Relaxed structures from a DFT study of the etch step (*Si)3SiCl + H2O(g) → (*Si)2SiCl(OH) + *SiH (H2O breaking the Si-Si back bond) on Si(111), with one Cl on each top Si atom

They can include metastable forms, forms that only their symmetry keeps from distorting, and reference structures, such as a clean host or a free molecule. Many lattices were held, and may come from another functional. Learned potentials proposed many of the starting structures, and made any amorphous part.

A slab (9 Cl, 11 H, 1 O and 54 Si atoms), relaxed in r2SCAN+rVV10 with the first 27 atoms held:
75
Lattice="11.531 0 0 -5.7655 9.9861 0 0 0 27.5" pbc="T T F"
H 1.921 1.11 6
H 5.765 1.11 6
H 9.609 1.11 6
H 0 4.439 6
H 3.843 4.439 6
H 7.687 4.439 6
H -1.922 7.767 6
H 1.921 7.767 6
H 5.765 7.767 6
Si 1.922 1.11 7.495
Si 5.765 1.11 7.495
Si 9.609 1.11 7.495
Si 0 4.438 7.495
Si 3.844 4.438 7.495
Si 7.687 4.438 7.495
Si -1.922 7.767 7.495
Si 1.922 7.767 7.495
Si 5.766 7.767 7.495
Si 0 0 8.28
Si 3.844 0 8.28
Si 7.687 0 8.28
Si -1.922 3.329 8.28
Si 1.922 3.329 8.28
Si 5.766 3.329 8.28
Si -3.844 6.657 8.28
Si 0 6.657 8.28
Si 3.844 6.657 8.28
Si 1.921 3.327 10.627
Si 5.765 3.328 10.627
Si 9.609 3.327 10.627
Si -0.002 6.654 10.626
Si 3.843 6.656 10.627
Si 7.686 6.657 10.627
Si -1.922 9.985 10.627
Si 1.922 9.985 10.627
Si 5.765 9.985 10.626
Si 0 2.217 11.413
Si 3.844 2.217 11.413
Si 7.687 2.218 11.411
Si -1.924 5.546 11.412
Si 1.921 5.546 11.41
Si 5.765 5.546 11.412
Si -3.844 8.876 11.413
Si 0 8.873 11.407
Si 3.844 8.875 11.412
Si -0.001 2.216 13.767
Si 3.844 2.215 13.767
Si 7.687 2.213 13.764
Si -1.926 5.544 13.766
Si 1.918 5.545 13.762
Si 5.762 5.549 13.766
Si -3.844 8.875 13.767
Si -0.001 8.866 13.758
Si 3.842 8.875 13.765
Si 1.922 1.108 14.536
Si 5.767 1.098 14.523
Si 9.609 1.106 14.537
Si -0.003 4.435 14.533
Si 3.839 4.437 14.528
Si 7.683 4.432 14.532
Si -1.923 7.763 14.535
Si 1.922 7.763 14.535
Si 5.764 7.767 14.537
Cl 1.927 1.11 16.598
Cl 5.783 1.091 16.584
Cl 9.597 1.105 16.594
Cl -0.008 4.437 16.591
Cl 3.838 4.445 16.592
Cl 7.699 4.433 16.598
Cl -1.917 7.77 16.594
Cl 1.92 7.761 16.593
Cl 5.766 7.761 16.595
H 5.885 3.439 18.323
H 4.861 2.6 19.057
O 5.624 3.166 19.209

A slab (9 Cl, 11 H, 1 O and 54 Si atoms), relaxed in r2SCAN+rVV10 with the first 27 atoms held:
75
Lattice="11.531 0 0 -5.7655 9.9861 0 0 0 27.5" pbc="T T F"
H 1.921 1.11 6
H 5.765 1.11 6
H 9.609 1.11 6
H 0 4.439 6
H 3.843 4.439 6
H 7.687 4.439 6
H -1.922 7.767 6
H 1.921 7.767 6
H 5.765 7.767 6
Si 1.922 1.11 7.495
Si 5.765 1.11 7.495
Si 9.609 1.11 7.495
Si 0 4.438 7.495
Si 3.844 4.438 7.495
Si 7.687 4.438 7.495
Si -1.922 7.767 7.495
Si 1.922 7.767 7.495
Si 5.766 7.767 7.495
Si 0 0 8.28
Si 3.844 0 8.28
Si 7.687 0 8.28
Si -1.922 3.329 8.28
Si 1.922 3.329 8.28
Si 5.766 3.329 8.28
Si -3.844 6.657 8.28
Si 0 6.657 8.28
Si 3.844 6.657 8.28
Si -0.001 0.009 10.627
Si 3.844 0.01 10.634
Si -1.913 3.326 10.626
Si 1.926 3.336 10.638
Si 5.757 3.319 10.629
Si 0.017 6.662 10.627
Si 3.835 6.655 10.628
Si 7.671 6.652 10.611
Si 1.925 9.984 10.623
Si 0.009 2.224 11.438
Si 7.69 2.217 11.399
Si 5.752 5.537 11.401
Si -1.923 5.561 11.355
Si -3.845 8.867 11.381
Si 0.003 8.882 11.412
Si 3.847 8.876 11.409
Si 3.838 2.226 11.457
Si 1.929 5.546 11.457
Si 5.705 5.511 13.746
Si -1.896 5.575 13.682
Si -3.848 8.861 13.719
Si 0.015 2.227 13.805
Si 3.839 2.229 13.834
Si 7.699 2.21 13.75
Si 1.969 5.518 13.833
Si 0.017 8.873 13.768
Si 3.851 8.869 13.763
Si 7.714 4.463 14.402
Si 5.772 1.108 14.529
Si 9.619 1.103 14.533
Si -0.03 4.464 14.537
Si 5.775 7.736 14.494
Si -1.921 7.776 14.502
Si 1.934 7.752 14.536
Si 1.917 1.056 14.551
Si 3.835 4.378 14.807
O 4.908 4.611 16.36
H 5.907 4.602 16.426
Cl 2.462 3.824 16.491
Cl 7.793 4.472 16.524
Cl -0.5 4.576 16.548
Cl 1.804 0.701 16.582
Cl 5.77 1.147 16.608
Cl 9.571 1.096 16.598
Cl 5.75 7.712 16.566
Cl -1.922 7.783 16.564
Cl 1.932 7.762 16.604
H 4.494 4.195 17.138

A slab (9 Cl, 11 H, 1 O and 54 Si atoms), relaxed in r2SCAN+rVV10 with the first 27 atoms held:
75
Lattice="11.531 0 0 -5.7655 9.9861 0 0 0 27.5" pbc="T T F"
H 1.921 1.11 6
H 5.765 1.11 6
H 9.609 1.11 6
H 0 4.439 6
H 3.843 4.439 6
H 7.687 4.439 6
H -1.922 7.767 6
H 1.921 7.767 6
H 5.765 7.767 6
Si 1.922 1.11 7.495
Si 5.765 1.11 7.495
Si 9.609 1.11 7.495
Si 0 4.438 7.495
Si 3.844 4.438 7.495
Si 7.687 4.438 7.495
Si -1.922 7.767 7.495
Si 1.922 7.767 7.495
Si 5.766 7.767 7.495
Si 0 0 8.28
Si 3.844 0 8.28
Si 7.687 0 8.28
Si -1.922 3.329 8.28
Si 1.922 3.329 8.28
Si 5.766 3.329 8.28
Si -3.844 6.657 8.28
Si 0 6.657 8.28
Si 3.844 6.657 8.28
Si 0 0 10.626
Si 3.844 0.001 10.626
Si 7.688 0.001 10.628
Si -1.922 3.33 10.627
Si 1.922 3.329 10.627
Si 5.766 3.33 10.626
Si -3.844 6.658 10.627
Si 0 6.658 10.627
Si 3.843 6.659 10.627
Si 0 2.221 11.409
Si 3.844 2.221 11.411
Si 7.687 2.22 11.414
Si -1.922 5.548 11.413
Si 1.922 5.548 11.413
Si 5.766 5.548 11.412
Si -3.844 8.877 11.411
Si 0.001 8.878 11.412
Si 3.845 8.878 11.411
Si -0.001 2.215 13.762
Si 3.844 2.221 13.766
Si 7.687 2.22 13.768
Si -1.923 5.548 13.767
Si 1.923 5.548 13.766
Si 5.768 5.551 13.765
Si -3.844 8.874 13.764
Si 0.001 8.877 13.766
Si 3.843 8.875 13.765
Si 1.923 1.108 14.527
Si 5.765 1.11 14.536
Si 9.608 1.107 14.535
Si 0 4.435 14.529
Si 3.847 4.441 14.532
Si 7.688 4.439 14.539
Si -1.921 7.768 14.537
Si 1.922 7.767 14.537
Si 5.765 7.768 14.537
Cl 1.908 1.107 16.59
Cl 5.765 1.109 16.597
Cl 9.614 1.112 16.593
Cl -0.026 4.443 16.595
Cl 7.683 4.442 16.598
Cl 3.848 4.455 16.596
Cl -1.922 7.77 16.596
Cl 1.921 7.765 16.595
Cl 5.766 7.765 16.596
H 1.767 3.436 18.349
H 2.862 2.726 19.115
O 2.06 3.241 19.244

A slab (9 Cl, 11 H, 1 O and 54 Si atoms), relaxed in r2SCAN+rVV10 with the first 27 atoms held:
75
Lattice="11.531 0 0 -5.7655 9.9861 0 0 0 27.5" pbc="T T F"
H 1.921 1.11 6
H 5.765 1.11 6
H 9.609 1.11 6
H 0 4.439 6
H 3.843 4.439 6
H 7.687 4.439 6
H -1.922 7.767 6
H 1.921 7.767 6
H 5.765 7.767 6
Si 1.922 1.11 7.495
Si 5.765 1.11 7.495
Si 9.609 1.11 7.495
Si 0 4.438 7.495
Si 3.844 4.438 7.495
Si 7.687 4.438 7.495
Si -1.922 7.767 7.495
Si 1.922 7.767 7.495
Si 5.766 7.767 7.495
Si 0 0 8.28
Si 3.844 0 8.28
Si 7.687 0 8.28
Si -1.922 3.329 8.28
Si 1.922 3.329 8.28
Si 5.766 3.329 8.28
Si -3.844 6.657 8.28
Si 0 6.657 8.28
Si 3.844 6.657 8.28
Si 0 0.001 10.626
Si 3.844 0 10.627
Si 7.687 0.001 10.627
Si -1.922 3.329 10.627
Si 1.922 3.329 10.627
Si 5.766 3.329 10.627
Si -3.843 6.657 10.627
Si 0 6.658 10.628
Si 3.844 6.658 10.626
Si 0 2.22 11.412
Si 3.844 2.219 11.411
Si 7.688 2.219 11.413
Si -1.922 5.547 11.414
Si 1.923 5.548 11.412
Si 5.766 5.548 11.411
Si -3.844 8.877 11.411
Si 0 8.877 11.413
Si 3.844 8.877 11.41
Si 0.001 2.223 13.766
Si 3.843 2.218 13.764
Si 7.686 2.222 13.766
Si -1.922 5.548 13.768
Si 1.922 5.548 13.765
Si 5.766 5.547 13.764
Si -3.843 8.878 13.764
Si -0.002 8.879 13.766
Si 3.843 8.88 13.763
Si 1.921 1.11 14.534
Si 5.766 1.111 14.538
Si 9.61 1.113 14.531
Si 0.001 4.441 14.538
Si 3.845 4.437 14.531
Si 7.688 4.44 14.54
Si -1.922 7.767 14.536
Si 1.922 7.768 14.528
Si 5.765 7.768 14.527
Cl 1.922 1.108 16.593
Cl 5.763 1.117 16.597
Cl 9.611 1.114 16.592
Cl 0.01 4.448 16.596
Cl 3.852 4.428 16.593
Cl 7.675 4.44 16.598
Cl -1.922 7.768 16.594
Cl 1.919 7.766 16.592
Cl 5.774 7.77 16.593
H 3.895 6.614 18.215
O 3.827 6.491 19.167
H 3.835 7.385 19.524

A slab (9 Cl, 11 H, 1 O and 54 Si atoms), relaxed in r2SCAN+rVV10 with the first 27 atoms held:
75
Lattice="11.531 0 0 -5.7655 9.9861 0 0 0 27.5" pbc="T T F"
H 1.921 1.11 6
H 5.765 1.11 6
H 9.609 1.11 6
H 0 4.439 6
H 3.843 4.439 6
H 7.687 4.439 6
H -1.922 7.767 6
H 1.921 7.767 6
H 5.765 7.767 6
Si 1.922 1.11 7.495
Si 5.765 1.11 7.495
Si 9.609 1.11 7.495
Si 0 4.438 7.495
Si 3.844 4.438 7.495
Si 7.687 4.438 7.495
Si -1.922 7.767 7.495
Si 1.922 7.767 7.495
Si 5.766 7.767 7.495
Si 0 0 8.28
Si 3.844 0 8.28
Si 7.687 0 8.28
Si -1.922 3.329 8.28
Si 1.922 3.329 8.28
Si 5.766 3.329 8.28
Si -3.844 6.657 8.28
Si 0 6.657 8.28
Si 3.844 6.657 8.28
Si 3.852 0.042 10.645
Si 1.912 3.323 10.646
Si 5.758 3.349 10.633
Si 9.599 3.317 10.627
Si 0.039 6.644 10.645
Si 3.854 6.642 10.633
Si -3.778 6.697 10.569
Si 1.91 9.98 10.625
Si 5.749 9.984 10.626
Si 5.858 5.603 11.302
Si -0.013 2.211 11.432
Si 7.667 2.212 11.406
Si -1.908 5.545 11.371
Si -3.839 8.891 11.372
Si -0.009 8.871 11.421
Si 3.827 8.863 11.406
Si 3.832 2.258 11.499
Si 1.949 5.516 11.499
H 4.49 4.796 13.492
Si 5.79 5.558 13.62
Si -2.012 5.524 13.704
Si -3.911 8.804 13.704
Si -0.061 2.183 13.796
Si 7.62 2.174 13.759
Si -0.052 8.846 13.779
Si 3.77 8.839 13.758
Si 3.746 2.173 13.893
Si 1.84 5.484 13.893
Si 1.823 0.983 14.546
Si 9.539 1.067 14.537
Si -0.152 4.415 14.543
Si 7.619 4.395 14.485
Si -1.985 7.728 14.509
Si 5.692 7.722 14.485
Si 5.702 1.074 14.571
Si 1.86 7.727 14.571
Si 3.428 4.193 15.098
O 4.775 4.964 15.686
Cl 1.723 0.673 16.581
Cl 5.737 1.099 16.636
Cl 9.525 1.061 16.599
Cl 7.635 4.433 16.551
Cl -0.475 4.484 16.577
H 4.872 5.021 16.645
Cl -1.968 7.74 16.569
Cl 1.898 7.744 16.636
Cl 5.726 7.72 16.552
Cl 2.608 3.723 16.94

A slab (9 Cl, 11 H, 1 O and 54 Si atoms), relaxed in r2SCAN+rVV10 with the first 27 atoms held:
75
Lattice="11.531 0 0 -5.7655 9.9861 0 0 0 27.5" pbc="T T F"
H 1.922 1.11 6
H 5.765 1.11 6
H 9.609 1.11 6
H 0 4.438 6
H 3.843 4.438 6
H 7.687 4.438 6
H -1.922 7.767 6
H 1.922 7.767 6
H 5.765 7.767 6
Si 1.922 1.11 7.495
Si 5.766 1.11 7.495
Si 9.609 1.11 7.495
Si 0 4.438 7.495
Si 3.844 4.438 7.495
Si 7.687 4.438 7.495
Si -1.922 7.767 7.495
Si 1.922 7.767 7.495
Si 5.766 7.767 7.495
Si 0 0 8.28
Si 3.844 0 8.28
Si 7.687 0 8.28
Si -1.922 3.329 8.28
Si 1.922 3.329 8.28
Si 5.766 3.329 8.28
Si -3.844 6.658 8.28
Si 0 6.658 8.28
Si 3.844 6.658 8.28
Si -0.005 0.016 10.627
Si 7.693 0.014 10.627
Si -1.922 3.342 10.625
Si 1.942 3.327 10.634
Si 5.744 3.324 10.633
Si 0.032 6.63 10.645
Si 7.656 6.628 10.645
Si 3.845 6.67 10.646
Si -1.923 9.91 10.569
Si 3.843 2.111 11.305
Si 0.004 2.241 11.406
Si 7.684 2.24 11.406
Si -1.921 5.558 11.42
Si -3.853 8.864 11.371
Si 0.009 8.866 11.372
Si 3.845 8.893 11.433
Si 1.964 5.54 11.499
Si 5.726 5.538 11.498
H 3.855 3.699 13.489
Si 3.848 2.193 13.625
Si -3.813 8.969 13.704
Si -0.022 8.964 13.705
Si -0.004 2.3 13.759
Si 7.694 2.298 13.758
Si -1.921 5.608 13.778
Si 3.846 8.946 13.797
Si 1.937 5.65 13.893
Si 5.757 5.654 13.891
Si 1.924 1.193 14.485
Si 5.77 1.188 14.485
Si 9.611 1.191 14.54
Si -1.918 7.841 14.509
Si 1.868 7.909 14.547
Si 5.827 7.914 14.546
Si 0.004 4.511 14.569
Si 7.687 4.509 14.569
Si 3.849 4.916 15.094
O 3.854 3.362 15.679
Cl 1.941 1.165 16.552
Cl 5.751 1.155 16.552
Cl 9.611 1.207 16.601
H 3.859 3.243 16.637
Cl 0.002 4.47 16.635
Cl 7.682 4.465 16.634
Cl -1.918 7.822 16.569
Cl 1.651 8.151 16.582
Cl 6.046 8.153 16.581
Cl 3.851 5.856 16.939
